First-principles data

Within RPBE on r2SCAN geometries, lanthanum in place of an copper atom in amorphous Cu₅₀Ta₅₀ (avg. over sites) (remark: not checked against measurements; a learned potential made the glass; some hops differ from the host atom's; only 2 sites gave a value; sites were chosen for an easy hop of the host's atom) is found to have a solute–vacancy binding energy for an adjacent Cu vacancy (positive = attraction) of 1.00 eV.